| compound | symmetry | case | theory | remark | result | lab value |
|---|---|---|---|---|---|---|
| NaCl-type scandium arsenide | - | +1% (001) biaxial strain | LDA | - | electronic DOS in a window of about ±0.2 eV centered on the Fermi energy 0.139 states/eV per atom; energy relative to the unstrained structure 2.836 meV per atom; half-trace of the in-plane stress tensor (compression negative) 2.412 GPa | - |
| Ba₂PSbSe₆ | Fm3̄m, no. 225 | - | LDA | - | density 5.662 g/cm³; mean nearest-neighbor separation 2.686 Å; length of lattice vector a 10.19 Å; avg. NN distance at the Se site (2 neighbors) 2.547 Å | - |
| manganese orthosilicate (Mn₂SiO₄) | Fd3̄m, no. 227 | - | PBEsol | not the ground state | density 4.562 g/cm³; mean nearest-neighbor separation 1.819 Å; length of lattice vector a 8.378 Å; avg. NN distance at the Mn site (6 neighbors) 2.177 Å | Mn2SiO4 (Pnma): density 4.05 g/cm³ |
| MgCd₂HgS₄ | P3m1, no. 156 | - | PBE | - | harmonic mean of the directional hole effective masses 0.306 m₀ | - |